Simulation summary

compound	system	theory	remark	result
Si(110) with adsorbed H covering the rest of the surface	band of the rock of SiH3 bonded to Si (mixed with the rock of SiH2 bonded to two Si; 2 modes per cell) at the reacting site before the step Si2H5* → SiH* + SiH4(g) (at two bonded surface atoms (Si-Si2H5 and Si-H)), 1.3 nm² cell	PBEsol	not checked against measurements; rough, from few k-points	IR band intensity per simulation cell (sum over both field directions parallel to the surface) 13 km/mol
N-for-O substitution in amorphous In-Ga oxide with 1 In to every 5 Ga	at an O site originally bonded to Ga at 1.89 Å, Ga at 1.93 Å, Ga at 2.06 Å, Ga at 2.28 Å	HISS	a learned potential made the glass; not checked against measurements, and a related check on crystals missed; a single hole may be bound too weakly; one site in one model; includes a lasting rearrangement of the glass	trap depth Ec − Et (1+/0) 2.20 eV; trap level Et − Ev (1+/0) 1.97 eV